First-principles data

HSE06 hybrid DFT run on Y3BiO4Se2 (space group Amm2) finished: average bond length from Y to its 4 closest atoms = 2.231 Å